First-principles data

Au3AgGeSb3 [No. 221] / vdW-DF-C09 (remark: doubtful: it includes the strain energy of another functional's geometry) / energy relative to the composition-weighted average of Au4GeSb3 and Ag4GeSb3 in their Pm-3m forms -0.232 meV/atom